## am-In2O3, In atom (bonded to 6 O at 2.15 to 2.38 Å) (the higher in coupling of 2 such), defect-free quenched configuration #5
r²SCAN results
remark: such values missed their lab check, which had only other elements; a learned potential made the glass
quadrupole coupling C_Q of ¹¹⁵In: 162 MHz
field-gradient asymmetry η: 0.85

## amorphous In-Ga oxide (In:Ga = 1:1), In atom (bonded to 6 O at 2.07 to 2.53 Å), defect-free, quenched sample 7
HSE06 on r²SCAN geometries results
remark: such values missed their lab check, which had only other elements; a learned potential made the glass
quadrupole coupling C_Q of ¹¹⁵In: 298 MHz

## amorphous In-Zn oxide (In:Zn = 1:2), In atom (bonded to 6 O; 3.81 Å from the defect) at an O vacancy holding two H (charge 0; as two H on metals; the missing O was bonded to 2 In and 2 Zn; nearest metals Zn at 1.9 Å, In at 2.4 Å, Zn at 2.6 Å, In at 2.8 Å and Zn at 3.0 Å)
HSE06 on r²SCAN geometries results
remark: such values missed their lab check, which had only other elements; a learned potential made the glass; the sign means little, as η is near 1
quadrupole coupling C_Q of ¹¹⁵In: -191 MHz

## non-crystalline In-Ga oxide of metal composition In:Ga = 2:1, In atom (neighbours O at 2.08, 2.12, 2.17, 2.20, 2.21 and 2.62 Å; nearest metal Ga at 3.13 Å; 2.52 Å from the defect) at an O vacancy (charge +2; the missing O was bonded to 3 In and 1 Ga; nearest metals In at 2.4 Å, Ga at 2.5 Å, In at 2.5 Å, In at 2.6 Å and Ga at 3.3 Å)
HSE06 on r²SCAN geometries results
remark: such values missed their lab check, which had only other elements; a learned potential made the glass; includes a lasting rearrangement of the glass
quadrupole coupling C_Q of ¹¹⁵In: 297 MHz
field-gradient asymmetry η: 0.35

## amorphous In-Ga-Zn oxide (In:Ga:Zn = 2:1:3), In atom (bonded to 5 O; 2.90 Å from the defect) at interstitial H (charge -1; as a hydroxyl; nearest metals Ga at 2.3 Å, In at 2.7 Å, Zn at 2.7 Å, In at 2.9 Å and In at 3.0 Å)
LAK on r²SCAN geometries results
remark: such values missed their lab check, which had only other elements; a learned potential made the glass; the structure isn't a minimum in HSE06; it may ionize in a larger cell; metals trap two of the electrons, and in HSE06 such forms are almost never as stable as charge +1
quadrupole coupling C_Q of ¹¹⁵In: -221 MHz

## non-crystalline In-Zn oxide of metal composition In:Zn = 5:1, In atom (bonded to 5 O at 2.08 to 2.22 Å) (the higher in coupling of 2 such), defect-free quenched configuration #5
HSE06 on r²SCAN geometries results
remark: such values missed their lab check, which had only other elements; a learned potential made the glass
quadrupole coupling C_Q of ¹¹⁵In: 284 MHz

## non-crystalline In-Zn oxide of metal composition In:Zn = 2:1, In atom (bonded to 5 O; 3.00 Å from the defect) at an O vacancy (charge +2; the missing O was bonded to 3 In and 1 Zn; nearest metals Zn at 2.1 Å, In at 2.4 Å, In at 2.5 Å, In at 3.0 Å and Zn at 3.7 Å)
HSE06 on r²SCAN geometries results
remark: such values missed their lab check, which had only other elements; a learned potential made the glass; includes a lasting rearrangement of the glass
quadrupole coupling C_Q of ¹¹⁵In: -328 MHz

## amorphous phase of In-Ga-Zn-O with 10:1:1 cation stoichiometry, In atom (bonded to 5 O; 3.89 Å from the defect) at an O vacancy (charge +2; the missing O was bonded to 2 In and 1 Zn; nearest metals Zn at 1.7 Å, In at 2.5 Å, In at 2.6 Å, In at 3.4 Å and In at 3.5 Å)
HSE06 on r²SCAN geometries results
remark: such values missed their lab check, which had only other elements; a learned potential made the glass
quadrupole coupling C_Q of ¹¹⁵In: 276 MHz

## non-crystalline In-Ga oxide of metal composition In:Ga = 3:1, In atom (bonded to 5 O and 1 H; to 6 O without the defect; 2.12 Å from the defect) at an O vacancy holding one H (charge +1; as H on metal; the missing O was bonded to 4 In; nearest metals In at 2.2 Å, In at 2.3 Å, In at 2.3 Å, In at 2.4 Å and In at 3.6 Å)
HSE06 on r²SCAN geometries results
remark: such values missed their lab check, which had only other elements; a learned potential made the glass; the sign means little, as η is near 1
quadrupole coupling C_Q of ¹¹⁵In: -258 MHz

## amorphous phase of In-Ga-Zn-O with 3:2:1 cation stoichiometry, In atom (bonded to 6 O; 3.96 Å from the defect) at interstitial H (charge -1; as a hydroxyl; nearest metals Ga at 2.3 Å, In at 2.3 Å, In at 2.6 Å, In at 2.9 Å and Ga at 2.9 Å)
LAK on r²SCAN geometries results
remark: such values missed their lab check, which had only other elements; a learned potential made the glass; it may ionize in a larger cell; metals trap two of the electrons, and in HSE06 such forms are almost never as stable as charge +1
quadrupole coupling C_Q of ¹¹⁵In: 213 MHz

## amorphous phase of In-Ga-Zn-O with 5:1:6 cation stoichiometry, In atom (bonded to 5 O; to 6 O without the defect; 2.65 Å from the defect) at an O vacancy (charge 0; the missing O was bonded to 1 In, 1 Ga and 2 Zn; nearest metals Ga at 1.4 Å, Zn at 1.6 Å, Zn at 1.7 Å, In at 2.7 Å and Zn at 3.3 Å)
r²SCAN results
remark: such values missed their lab check, which had only other elements; a learned potential made the glass
quadrupole coupling C_Q of ¹¹⁵In: 182 MHz
field-gradient asymmetry η: 0.88

## amorphous phase of In-Ga-Zn-O with 2:3:1 cation stoichiometry, In atom (bonded to 6 O; 3.03 Å from the defect) at interstitial H (charge -1; as H on metal; nearest metals In at 1.7 Å, In at 3.0 Å, Ga at 3.1 Å, Ga at 3.3 Å and Ga at 3.6 Å)
r²SCAN results
remark: such values missed their lab check, which had only other elements; a learned potential made the glass; usually not the lowest form at this charge
quadrupole coupling C_Q of ¹¹⁵In: 102 MHz
field-gradient asymmetry η: 0.61

## low-density a-InGaZnO4 (ρ = 5.53 g/cm³), In atom (bonded to 5 O; 3.28 Å from the defect) at an O vacancy with one H 2.7 Å away (charge -1; as H on metal; the missing O was bonded to 2 In and 1 Zn; the metals nearest to the vacant site are Zn at 1.7 Å, In at 1.7 Å, In at 2.3 Å, Zn at 3.2 Å and In at 3.3 Å)
r²SCAN results
remark: such values missed their lab check, which had only other elements; a learned potential made the glass; metals trap two of the electrons, and in HSE06 such forms are almost never as stable as charge +1
quadrupole coupling C_Q of ¹¹⁵In: -402 MHz
field-gradient asymmetry η: 0.84

## non-crystalline In-Ga oxide of metal composition In:Ga = 1:2, In atom (bonded to 6 O; to 5 O without the defect; 3.19 Å from the defect) at an O vacancy holding one H (charge +1; as H on metal; the missing O was bonded to 3 Ga; nearest metals Ga at 1.7 Å, Ga at 1.9 Å, Ga at 2.2 Å, In at 3.2 Å and Ga at 3.7 Å)
HSE06 on r²SCAN geometries results
remark: such values missed their lab check, which had only other elements; a learned potential made the glass; includes a lasting rearrangement of the glass; the sign means little, as η is near 1
quadrupole coupling C_Q of ¹¹⁵In: 307 MHz

## amorphous phase of In-Ga-Zn-O with 4:2:3 cation stoichiometry, In atom (bonded to 5 O; to 6 O without the defect; 2.45 Å from the defect) at an O vacancy (charge 0; the missing O was bonded to 1 In, 1 Ga and 1 Zn; nearest metals Ga at 1.7 Å, Zn at 1.9 Å, In at 2.4 Å, Zn at 3.0 Å and Zn at 3.5 Å)
LAK on r²SCAN geometries results
remark: such values missed their lab check, which had only other elements; a learned potential made the glass
quadrupole coupling C_Q of ¹¹⁵In: -157 MHz

## amorphous In-Ga-Zn oxide (In:Ga:Zn = 5:1:3), In atom (bonded to 6 O at 2.14 to 2.29 Å), defect-free, quenched sample 6
HSE06 on r²SCAN geometries results
remark: such values missed their lab check, which had only other elements; a learned potential made the glass
quadrupole coupling C_Q of ¹¹⁵In: -145 MHz

## amorphous phase of In-Ga-Zn-O with 3:1:1 cation stoichiometry, In atom (bonded to 6 O at 2.09 to 2.40 Å), defect-free quenched configuration #6
r²SCAN results
remark: such values missed their lab check, which had only other elements; a learned potential made the glass
quadrupole coupling C_Q of ¹¹⁵In: -162 MHz
field-gradient asymmetry η: 0.82

## amorphous phase of In-Ga-Zn-O with 4:1:1 cation stoichiometry, In atom (bonded to 5 O; to 4 O without the defect; 1.95 Å from the defect) at an O vacancy (charge +2; the missing O was bonded to 2 In and 1 Zn; nearest metals Zn at 1.9 Å, In at 1.9 Å, In at 2.3 Å, In at 3.1 Å and In at 3.2 Å)
LAK on r²SCAN geometries results
remark: such values missed their lab check, which had only other elements; a learned potential made the glass
quadrupole coupling C_Q of ¹¹⁵In: -149 MHz